We ran mTASK on RbCeS2 (R-3m) ([11-20], [0001] shear strain component = +2.25%) and found that its maximum spin magnetic moment on a single atom is 0.992 μ_B.
When Fe2Sb3 (R-3c) (+1.5% (0001) biaxial strain) is calculated with rVV10, the mean density of states in a window of roughly ±0.2 eV centred on E_F is 0.883 states/eV per atom, the spin polarization around the Fermi energy is -19.50 % and the maximum spin magnetic moment on a single atom is 0.802 μ_B.
We ran PET-OMAD-S (machine-learned potential) on MgZr2ScRu2 (P4mm) and found that its configurational energy (I4mm ordering taken as zero) is -8.701 meV per atom.
We ran rev-vdW-DF2 on HgN3 (P21/c) (2 GPa) and found that its hole conductivity effective mass (directional harmonic mean) is 0.623 m_e.
We ran HSE06 hybrid DFT on HgAl2Po4 (I-4) (+3% biaxial strain in the (001) plane) and found that its calculated lowest direct bandgap is 0.802 eV, its elastic strain energy is 5.975 meV per atom and its average in-plane stress (tensile positive) is 0.892 GPa.
When RhSnTe (P21/c) (-1.5% (010) biaxial strain) is calculated with DFT (PBEsol), the elastic strain energy is 6.681 meV per atom and the average in-plane stress (tensile positive) is -3.211 GPa.
When VAg5 (P2/m) (1.5 GPa) is calculated with r2SCAN meta-GGA, the atomic volume is 17 Å3/atom.
As measured, Cu2MnSn (Heusler, Fm-3m) has an ordered moment of 4.1 μB (for Mn). When Heusler Cu2MnSn (parallel spin alignment) is calculated with HSE06 hybrid DFT, the maximum spin magnetic moment on a single atom is 4.173 μ_B.
We ran r2SCAN meta-GGA on Zr3GeP (Cmcm) and found that its mean density of states in a window of roughly ±0.4 eV centred on E_F is 0.568 states/eV per atom.
When Pb5SnS5Se (Pm) (uniaxially strained by -2% along [100]) is calculated with HSE06 hybrid DFT, the atomic volume is 27 Å3/atom.
When Y2Ag (P-62m) is calculated with HSE06 hybrid DFT, the mean density of states in a window of roughly ±0.2 eV centred on E_F is 0.485 states/eV per atom.
We ran HSE06 hybrid DFT on Re5Ag3 (Cmm2) (lattice fixed to that of Nb5Ag3) and found that its calculated VBM–CBM gap is 0.0 eV.
When CoPd4Zn (P4/mmm) is calculated with DFT (PBEsol), the E_VRH is 183.2 GPa, the elastic tensor component C11 is 293.2 GPa, the elastic tensor component C12 is 106.8 GPa, the elastic tensor component C13 is 176.8 GPa, the elastic tensor component C33 is 232.0 GPa and the elastic tensor component C44 is 106.7 GPa.
When HfTiCoIn (P4mm) (uniaxially strained by -1% along [110]) is calculated with DFT (PBEsol), the mean density of states in a window of roughly ±0.2 eV centred on E_F is 1.166 states/eV per atom, the Fermi-surface average of v_F is 2.028 10⁵ m/s, the spin polarization around the Fermi energy is 3.95 %, the maximum spin magnetic moment on a single atom is 0.656 μ_B, the elastic strain energy is 0.598 meV per atom and the σ (uniaxial, tension positive) is -0.498 GPa.
We ran SCAN on scrutinyite-type SnO2 (-1.5% (100) biaxial strain) (remark: doubtful) and found that its hole conductivity effective mass (directional harmonic mean) is 1.564 m_e.
When ErLi2Au3 (P4/mmm) is calculated with HSE06 hybrid DFT (remark: not the ground state), the calculated VBM–CBM gap is 0.0 eV.